First-principles data

an O vacancy in amorphous In-Ga-Zn oxide (In:Ga:Zn = 1:3:6) (154-atom sample no. 8, Fermi level at the conduction band minimum, against ½O2) was studied in HSE06 (remark: a learned potential made the glass; not checked against measurements), where its formation energy of the most favorable site in the +2 charge state equals 2.58 eV and its formation energy of the most favorable site in the 0 charge state equals 2.57 eV.
V_O defect in amorphous Ga-Zn oxide, Ga/Zn = 1/2 (156-atom sample no. 7, Fermi level at the conduction band minimum, against ½O2) was studied in DD-PBE0 (remark: a learned potential made the glass; not checked against measurements), where its formation energy of the most favorable site in the +2 charge state equals 3.98 eV and its formation energy of the most favorable site in the 0 charge state equals 2.92 eV.